crystal	case	theory	remark	result
I abstraction from adsorbed SiI3OC(CH3)(CHC(CH3)(O)) to give adsorbed SiI2OC(CH3)(CHC(CH3)(O)) and adsorbed I on the Ni/Si-terminated NiSi(010) surface (axes b < a < c)	-	rev-vdW-DF2	this method missed its lab check; a lower, chelated state may have been missed; the barrier may be too low, as DFT didn't follow the whole path; it probably has a faster way to split	activation barrier from the adsorbed reactant 0.27 eV
amorphous InGaZnO_x (In/Ga/Zn molar ratio 2/1/2)	O atom (bonded to 1 In, 1 Ga and 1 Zn; 3.67 Å from the defect) at interstitial H (charge +1; as a hydroxyl; nearest metals In at 2.6 Å, Zn at 2.7 Å, In at 2.7 Å, Ga at 2.7 Å and In at 3.0 Å)	r2SCAN meta-GGA	such values missed their lab check; a learned potential made the glass	quadrupole coupling C_Q of ¹⁷O 5.50 MHz; field-gradient asymmetry η 0.80
clean (0001) surface of cobalt	recoil ejection of Co from the surface, kick at 25° to the outward normal, random open azimuth, to the outermost Co (tied to the surface by 9 Co-Co bonds), 0.63 nm² in-plane cell, 0 K	r²SCAN+rVV10 on r²SCAN geometries	the same calculation in r2SCAN missed its lab check on differences between elements' cohesive energies	frozen-atom removal energy (to take neutral Co far away with every atom frozen) 6.25 eV
(101) face of α-cristobalite (SiO2) bearing 4.9 single silanols (≡Si–OH) per square nanometre	reaction O-AlMeCl* + H2O2 → O-AlCl(OOH)* + CH4 (co-reactant's ligand exchange; following O-H* + AlMe2Cl → O-AlMeCl* + CH4; the grafted Al is bonded to one O and one OH of the surface), simulation box cross-sectional area: 1.63 nm2	r²SCAN+rVV10	this method missed its lab check on barriers	activation barrier (from the adsorbed state) 1.07 eV; transition-state energy (relative to the separated reactants) 0.12 eV; reverse barrier (from the adsorbed products) 1.87 eV